Simulation summary

r2SCAN run on orthorhombic Ca2BN2Cl(001) surface (space group Pnma), 13.4 Å film finished: ⟨dNN⟩ = 1.870 Å, vertical distance between the film's topmost and bottommost nuclei = 12.13 Å, closest atom–atom distance = 1.312 Å
r2SCAN run on tetragonal La2Sr(110) surface (space group I4/mmm), 13.2 Å film finished: ⟨dNN⟩ = 3.637 Å, vertical distance between the film's topmost and bottommost nuclei = 11.49 Å, closest atom–atom distance = 3.449 Å
PBEsol run on CaLaCuGa, (110) film, about 10 Å thick, with Mg for the outermost Ca finished: ⟨dNN⟩ = 2.833 Å, separation of the outermost nuclei along the surface normal = 7.620 Å, separation between a replacement atom and the closest atom in the rest of the thin film = 2.715 Å
PBEsol run on orthorhombic NiPdCo4(010) surface (space group Amm2), 3.8 Å film finished: ⟨dNN⟩ = 2.347 Å, vertical distance between the film's topmost and bottommost nuclei = 2.808 Å, closest atom–atom distance = 2.247 Å